Simulation summary

At the r2SCAN level, Nb$_{4}$W$_{2}$RuCu (space group R$\bar{3}$m) shows a DOS within ~0.2 eV of E$_{F}$ of 0.559 states/eV per atom, a polycrystalline shear modulus in the Voigt-Reuss-Hill approximation of 83.02 GPa, a polycrystalline Young's modulus (Hill) of 221.7 GPa, an elastic modulus C$_{11}$ of 337.6 GPa, an elastic modulus C$_{12}$ of 175.8 GPa and an elastic modulus C$_{13}$ of 159.7 GPa.

According to TPSS, Hg$_{3}$HfSe$_{2}$Br$_{6}$ (space group P2$_{1}$/c) has a theoretical band gap of 2.19 eV.

According to rev-vdW-DF2, CuTaF$_{6}$ (space group C2/m) has a theoretical band gap of 1.00 eV.

According to PBEsol, Pb2Cd6Se4Te3S (space group Fmm2) has a conduction-band effective mass of 0.24 mₑ.

At the PET-OMAD-S (machine-learned potential) level, PbSnZnSe$_{3}$ (space group I4mm) shows a mean atomic volume of 24.8 A^3/atom.

According to r2SCAN+D3(BJ), Te$_{2}$O$_{3}$F$_{2}$ (space group P$\bar{1}$) (+3.6% [100] uniaxial strain) has a mean atomic volume of 14.4 A^3/atom.

At the GAM level, Hf4N (space group Cmce) (remark: doubtful: it includes the strain energy of another functional's geometry) shows a formation energy of -0.51 eV atom⁻¹.

According to r2SCAN, Pb$_{3}$MgHg$_{2}$Te$_{6}$ (space group Cmmm) has a DOS within ~0.4 eV of E$_{F}$ of 0.273 states/eV per atom.